Formula; Space group; System; Theory; Remark; Result
monoclinic IGZO; P2/m, no. 10; cobalt atom occupying a gallium lattice site, Ga and Zn ordered in rows, charge 0, spin 2, about Cs symmetry, nucleus: O with 1 Co at 1.98 Å and 3 In at 2.20 to 2.22 Å, 1.98 Å from the atom with the most spin; DFT-HSE06; -; net p spin on the atom (in its PAW sphere) 0.097 electrons
clean α-Al2O3(0001) surface; -; ordered monolayer of the thiol C6H6S (R-SH → RS* + H*, R = phenyl, H* on a surface anion), areal density 2.56 nm⁻², 1-molecule supercell; optB88-vdW on rev-vdW-DF2 geometries; "this kind of calculation missed its lab check; such changes were mostly too negative"; change in work function on coating (the step in the vacuum level, with no band bending) -0.51 eV
a-SiO2 (4.1 OH/nm²); -; "reaction O-[C3H9Si]* + Ir(acac)3 → O-Ir(acac)2* + [C3H9Si]acac (Ir(acac)3 = tris(acetylacetonato)iridium) at a full inhibitor layer of (dimethylamino)trimethylsilane (bound by SiMe3(NMe2) + H* → SiC3H9* + C2H7N; 2.8 per nm²), less one molecule per cell,, A = 1.45 nm², P = 10 Pa"; transition-state theory on ωB97M-V//r²SCAN+rVV10; "not checked against measurements; a higher saddle may lie on the way; one patch of a glass that a learned potential made; the slab has a lower form; with estimated vibrations"; "log10 of the net rate per site in s⁻¹, ignoring competing reactions (150 °C) -27.9; log10 of the net rate per site in s⁻¹, ignoring competing reactions (250 °C) -23.4; log10 of the net rate per site in s⁻¹, ignoring competing reactions (350 °C) -20.4"
zircon-type hafnium orthosilicate; -; hydrogen interstitial, minimum-energy geometry along the jump path; DFT-HSE06; not checked against measurements; "relaxation volume (charge -1, Fermi level at the valence band top) 2.8 Å³; relaxation volume (charge -1, Fermi level at the conduction band bottom) -1.1 Å³"
4H-SiC(000-1) that is otherwise covered with H; -; reaction SiCl3CH3(g) → SiCl2CH3* + Cl* (dissociative adsorption) at two neighbouring top atoms (bare C and bare C), in-plane supercell area 0.98 nm²; transition-state theory on r²SCAN+rVV10; "this method missed its lab check on barriers; a spin crossing wasn't calculated"; "log10 of the rate of crossing the barrier in s⁻¹ (from the gas at 1 Torr, per free site, 1100 °C) -1.6; log10 of the rate of crossing the barrier in s⁻¹ (from the gas at 1 Torr, per free site, 1350 °C) -1.0; log10 of the rate of crossing the barrier in s⁻¹ (from the gas at 1 Torr, per free site, 1600 °C) -0.6; log10 of the rate constant of crossing the barrier in s⁻¹ (from the adsorbed state, 1100 °C) 7.8; log10 of the rate constant of crossing the barrier in s⁻¹ (from the adsorbed state, 1350 °C) 8.5"
dissociation of [WO(O2)(OH)2(H2O)2] into [WO2(O2)(OH)]⁻, H⁺ and 2 H2O in water; -; ligand, in any protonation state: peroxide; DLPNO-CCSD(T)/CBS//B3LYP-D4 plus ωB97M-V/SMD solvation with no outer waters and a literature proton hydration energy; "the same calculation in ωB97M-V/SMD missed its lab check; the method's mean absolute error on like measurements is 4.4 log units"; pKa at 25 °C -1.9
unsupported 5-cation-layer slab model of the (111) surface of cubic fluorite CeO2 (Fm-3m); -; NH3 coverage of 1 per 51 Å² on each side; r²SCAN on r²SCAN+rVV10 geometries; not checked against measurements; "surface energy (mean of both faces, relative to the crystal and free NH3 at 0 K) 0.7 J/m²; energy relative to the bulk cubic (fluorite, Fm-3m) phase and free NH3 at 0 K 208.2 meV per cation; energy change from the bare film (per NH3 taken up, negative if favorable) -0.602 eV"
rock-salt TiN; Fm-3m; F on N's site next to a vacancy of N, in the lowest form on its migration path; RPBE; "a rival form or path lies close; not checked against measurements"; "lowest principal value of the elastic dipole (positive if it expands the crystal) 6.9 eV; middle principal value of the elastic dipole (positive if it expands the crystal) 8.3 eV; highest principal value of the elastic dipole (positive if it expands the crystal) 9.3 eV"
cubic silicon; Fd-3m, no. 227; interstitial oxygen atom at a 90° Shockley partial dislocation, Burgers vector 1/6⟨112⟩, line along ⟨110⟩, glide plane (111), core structure: glide set, with the single-period reconstruction, one defect per 15.4 Å of line; HSE06 on r²SCAN geometries; the same calculation in r2SCAN missed its lab check; "binding energy to the dislocation (positive if they attract, Fermi level 0.1 eV above the valence band) 0.93 eV; binding energy to the dislocation (positive if they attract, Fermi level 0.98 eV above the valence band) 0.93 eV"
isolated neutral Ga–Nb atom pair; -; classical trajectories on the repulsive branch of the lowest potential curve found, at the stated c.m. energy; scalar-relativistic r²SCAN; not checked against measurements; "momentum-transfer cross section (at 100 eV) 4.25 Å²; momentum-transfer cross section (at 300 eV) 2.62 Å²; momentum-transfer cross section (at 1000 eV) 1.43 Å²; momentum-transfer cross section (at 3000 eV) 0.769 Å²"
gas-phase reaction SiMe(OMe)3 + HF → SiMeF(OMe)2 + MeOH; -; -; r²SCAN-D4//PBE0-D3(BJ); not checked against measurements; reaction enthalpy at 298 K -45.5 kJ/mol
InGaZnO4 (space group R3m) with 6.25% Sb substitution on the Zn sublattice (7.7×10²⁰ cm⁻³); -; Ga and Zn on separate crystal planes, periodically arranged neutral dopants, cell fixed to the undoped r2SCAN one, site point group m, spin-orbit interaction omitted; TASK on r²SCAN geometries; the same calculation in HSE06 missed its lab check; "optical effective mass of the electrons 0.448 m_e; unscreened plasma energy 1.54 eV"
electron-attachment-induced SH loss from gas-phase WCl5(SH) giving WCl5⁻; -; -; ωB97M-V//ωB97X-D3(BJ); "not checked against measurements; far from the other functionals"; thermochemical threshold energy at 0 K -2.46 eV
clean Mo(110); -; "reaction C6H5* + H2 → C6H6 + H* at a full inhibitor layer of benzenethiol (bound by PhSH → C6H5* + S* + ½ H2; 2.0 per nm²), in-plane cell area 1.54 nm²"; r²SCAN+rVV10; "this method missed its lab check on layers' densities and losses; a lower path may exist; the saddle may be that of another motion"; "activation barrier (from the adsorbed state) 0.22 eV; transition-state energy (relative to the separated reactants) 0.14 eV; largest barrier from a minimum on the path itself 0.77 eV"
cleavage of the Si–Ge bond by aqueous HF2⁻ in the Si(GeH3)2(OH)-GeH3 cluster model of SiGe; -; 3 additional explicit water molecules, 1 M etchant, associative mechanism; B3LYP-D4/C-PCM; "this method missed its lab check; ωB97M-V's barriers for Ge and SiGe are far above those from measured etch rates"; Gibbs energy rise at 25 °C (between the two points that set ωB97M-V's barrier) 69.6 kJ/mol
isolated surface vacancy on fcc-Al(111); -; surface reconstruction not considered; RPBE; not checked against measurements; formation energy (against the bulk) 0.54 eV
aqueous half-reaction [RuO4]⁻ + H2O + e⁻ ⇌ [RuO3(OH)2]²⁻; -; -; ωB97M-V/SMD//B3LYP-D4 with no outer waters and a literature proton hydration energy; "this method missed its lab check; the method's mean absolute error on like measurements is 0.49 V"; standard reduction potential vs SHE 0.64 V
an intermediate of the gas-phase ligand exchange TaCl5 + Al(N(CH3)2)3 → Ta(N(CH3)2)Cl4 + Al(N(CH3)2)2Cl; -; singlet, with both the old and the new bonds; PBE0-D3(BJ)//ωB97X-D3(BJ); not checked against measurements; enthalpy at 298 K relative to the separated reactants -146.7 kJ/mol
gaseous NbOCl3; -; name: trichlorooxoniobium; ωB97M-V//ωB97X-D3(BJ); not checked against measurements; "vertical ionization energy 12.13 eV; adiabatic ionization energy 11.64 eV; vertical electron affinity 1.73 eV; adiabatic electron affinity 2.33 eV; anion vertical detachment energy 2.80 eV"
m-hafnium dioxide; -; bromine hopping between interstitial positions, path: the lowest for long-range travel within one plane, charge +1; DFT-PBEsol; "a rival form or path lies close; not checked against measurements"; "lowest principal value of the saddle's elastic dipole less the ground state's orientation average (positive if it expands the crystal) -10.3 eV; middle principal value of the saddle's elastic dipole less the ground state's orientation average (positive if it expands the crystal) 11.0 eV; highest principal value of the saddle's elastic dipole less the ground state's orientation average (positive if it expands the crystal) 23.9 eV"
wurtzite gallium(III) nitride; P63mc, no. 186; vacant gallium site, charge -2, spin 1/2, about Cs symmetry, nucleus: N with 3 Ga at 1.92 to 1.93 Å, with the most spin; DD-PBE0 on HSE06 geometries; -; "isotropic ¹⁴N hyperfine coupling a 34.9 MHz; axial ¹⁴N hyperfine coupling b (A∥ = a + 2b) 37.6 MHz; quadrupole coupling eQVzz/h of ¹⁴N 3.89 MHz; net spin on the atom (in its Voronoi cell) 0.818 electrons"
solid Rh(C8H8)(C5H5) (C8H8 has SMILES C1=CC=CC=CC=C1); -; molecular crystal, space group P21/c, 4 formula units per primitive cell, hypothetical packing copied from the Co analogue; PBE0-D4//rev-vdW-DF2; the same calculation in rev-vdW-DF2 missed its lab check on differences between like compounds; "static sublimation energy (no vibrations) 95.1 kJ/mol; sublimation enthalpy at 298 K (estimated as the static energy minus 2RT) 90.1 kJ/mol; D4 dispersion part of the static sublimation energy 100.5 kJ/mol"
pristine RuAl (110) facet; -; "surface Ru atom (bonded to 6 Al and 4 Ru, and to Cl of the adsorbate; 0.1 Å above the adsorbate-free surface's top heavy atom; one of 2 alike) beside reacted AlMeCl2 (split into CH3AlCl (on Ru) and Cl (on Al and Ru)), surface coverage 1.00 nm⁻²"; r²SCAN ΔSCF on r²SCAN+rVV10 geometries; "its lab check passed, but had no case like this; other products may be lower"; "core-level Ru 3d5/2 binding-energy shift (relative to the substrate's own line) -0.05 eV; initial-state part of the Ru 3d5/2 shift (relative to the substrate's own line) 0.09 eV; final-state (screening) part of the Ru 3d5/2 shift (relative to the substrate's own line) -0.14 eV"
reaction Ir(cod)(Cp)* + O* → Ir(cod)* + cyclo[CH(O)CHCHCHCH]* on Ir(111); -; cod: 1,5-cyclooctadiene; r²SCAN+rVV10//rev-vdW-DF2; "the same calculation in rev-vdW-DF2 missed its lab check; the path may rise further; only an estimate, as no saddle converged"; activation barrier from the separately adsorbed reactants 1.14 eV
cubic hafnium mononitride; Fm-3m, no. 225; silicon atom occupying a nitrogen lattice site, rich limits from the elemental reference phases or the onset of spontaneous vacancy formation, neglecting secondary compound phases; PBEsol on r²SCAN geometries; not checked against measurements; "solution energy (Hf-rich, Si from bulk Si) 2.56 eV; solution energy (N-rich, Si from bulk Si) 4.46 eV"
β-Si3N4; P63/m; Br on N's site, on the 2c site with 3 Si neighbours at a mean 1.73 Å; DFT-r2SCAN; -; "distance from the Br atom to its nearest neighbour, Si (charge +1) 2.22 Å; displacement of the Br atom from the lattice site (charge +1) 0.16 Å; distance from the Br atom to its nearest neighbour, Si (charge 0) 2.23 Å; displacement of the Br atom from the lattice site (charge 0) 0.24 Å"
distorted form of the adsorbate-free c-TaN(100) surface; -; "Cl atom (bonded to Ta of the surface; Cl-surface Ta 2.41 Å) of reacted Cl2 (split into 2 × Cl (on Ta)), surface coverage 0.65 nm⁻²"; r²SCAN ΔSCF on r²SCAN+rVV10 geometries; "its lab check passed, but had no case like this; the thin slab distorts; the surface is metastable, as it has a lower form; the slab is probably too thin, so it may be 0.4 eV off; other products may be lower"; core-level Cl 2p3/2 binding energy (from the Fermi level, calibrated to one measured line) 198.49 eV
bare TiN(100) compared with a-Si3N4 terminated by 4.3 NH2 and 4.3 NH groups per nm²; -; "initial uptake of RuO4 after the inhibitor ethanol (100 Pa; a layer with a one-molecule gap in each cell wherever it stays), precursor partial pressure 10 Pa"; transition-state theory on r²SCAN+rVV10 (no better than guessing on published processes); "this method missed its lab check on sticking probabilities; first steps on ideal surfaces, not a film's selectivity; one patch of a glass that a learned potential made; the limits are for a further step that takes 1 s or no time; the slab has a lower form; this approach missed its lab check on selectivity; uptake on Si3N4 is rough; uptake on TiN(100) is rough"; "lower limit of log10 of the uptake rate on TiN(100) over that on Si3N4 (150 °C) 7.5; lower limit of log10 of the uptake rate on TiN(100) over that on Si3N4 (250 °C) 6.9; lower limit of log10 of the uptake rate on TiN(100) over that on Si3N4 (350 °C) 6.4; upper limit of log10 of the uptake rate on TiN(100) over that on Si3N4 (150 °C) 10.4; upper limit of log10 of the uptake rate on TiN(100) over that on Si3N4 (250 °C) 9.2; upper limit of log10 of the uptake rate on TiN(100) over that on Si3N4 (350 °C) 8.4"
an extra F atom in amorphous Ta4N5; -; in one cell, at the most stable site, with nearby atoms Ta 2.09, Ta 2.25, Ta 2.40 Å away; DFT-r2SCAN; "a most stable site has a host atom moved to another place, and a lower one may have been missed; a learned potential made the glass"; "Bader charge of F -0.78 e; rough partial volume of F 8.5 Å³; largest displacement of a host atom (one of N) 2.12 Å"
bixbyite In2O3; Ia-3; interstitial O, charge +1, spin 1/2, about C1 symmetry, nucleus: In with 5 O at 2.07 to 2.20 Å, 2.92 Å from the atom with the most spin; PBEsol on HSE06 geometries; -; "quadrupole coupling eQVzz/h of ¹¹⁵In -129 MHz; net spin on the atom (in its Voronoi cell) 0.003 electrons"
amorphous Ga-Zn oxide (Ga:Zn = 2:1); -; "O atom (bonded to 2 Ga and 1 Zn; 3.20 Å from the defect) at an O vacancy holding two H (charge +2; as one H on metal and a hydroxyl; the missing O was bonded to 3 Ga; nearest metals Ga at 1.6 Å, Ga at 2.0 Å, Ga at 2.3 Å, Zn at 3.1 Å and Ga at 3.2 Å)"; DFT-r2SCAN; "not checked against measurements; a learned potential made the glass; without the cell's charged background, about 0.2 eV higher per unit of positive charge; with the core hole its sign may differ"; "initial-state O 1s binding-energy shift (relative to its element's mean in the defect-free film) 0.08 eV; initial-state O 1s binding-energy shift (relative to the same atom without the defect) 0.03 eV"
V_O defect in amorphous In-Zn oxide, In/Zn = 1/2; -; independent structural model 1 with 156 atoms; HSE06 (relaxed in HSE06); "a learned potential made the glass; not checked against measurements; the RPA puts such levels lower in energy"; transition level below conduction band (+2/0, between each charge's most stable site) -0.46 eV